DFT results

ZnCaBa (space group P4/mmm, No. 123) by PET-OMAD-S (machine-learned potential) → formation energy -0.10 eV/atom
Zr₃SiO (space group Cmcm, No. 63) by r2SCAN+SOC → computed bandgap energy 0.00 eV
Na2CdMnCl6 (space group R3), neutral Mn interstitial, 30-atom cell by HSEsol → computed largest gap near EF 1.574 eV, computed gap between the highest occupied and lowest unoccupied levels 1.574 eV, cell spin magnetic moment 20 Bohr magnetons, maximum atom-resolved spin moment 4.567 Bohr magnetons
Zn₂RuSc₂ (space group I4/mmm, No. 139), copper-for-zinc substitution, 1 out of 10 by PBEsol → substitution energy -0.17 eV
Al₃Cu₂ (space group P3̄m1, No. 164), rhodium-for-copper substitution, 1 out of 18 by r2SCAN+rVV10 → near-Fermi-level density of states (DOS, window half-width ≈ 0.4 eV) 0.221 states/eV per atom
Ca2IrCuN (space group P4/mmm) by HSE06 → near-Fermi-level density of states (DOS, window half-width ≈ 0.4 eV) 0.310 states/eV per atom
Ga₂Cu₂Y (space group P4/nmm, No. 129) by r2SCAN → unit cell dimension a 4.072 Å, c-axis length 10.13 Å
Ba2Bi2O2Te3 (space group C2/m) by r2SCAN+D3(BJ) (remark: doubtful) → orientationally averaged effective hole mass (harmonic average) 0.328 m0